1. the gas-phase reaction Mo(CO)5 + Si(OH)(OSiH3)3 → MoH(OSi(OSiH3)3)(CO)5, second reactant: a molecular model of a lone silanol; surface modeled: silica: ωB97X-D3(BJ) (remark: the path may end in a higher isomer of the product) r_H–O (broken bond, product geometry) 3.66 Å, Mayer bond order (MBO) of the cleaved H–O bond in the product 0.00, MBO(Mo–H) for the new bond in the product 0.69
2. reactant complex of the gas-phase protolysis Cu(dmap)2 + (CH3)2NNH2 → Cu(CH3N(CH3)NH)(dmap) + Hdmap, doublet; Hdmap: 1-dimethylamino-2-propanol, dmap: 1-dimethylamino-2-propoxide: ωB97X-D3(BJ) d(H–O) for the bond formed by the reaction 2.05 Å, H-O Mayer bond order (bond formed by the reaction) 0.07
3. Al1 Ru1 in Pm-3m, no. 221, interstitial-interstitial H–O complex, CsCl type structure, 108-site supercell: r²SCAN H–O distance in the lowest-energy configuration found 2.30 Å
4. NiAl in Pm-3m, H-O pair (interstitial H and O off-centre on a vacant Ni site), CsCl type structure, 108-site supercell: r²SCAN H–O distance in the lowest-energy configuration found 2.43 Å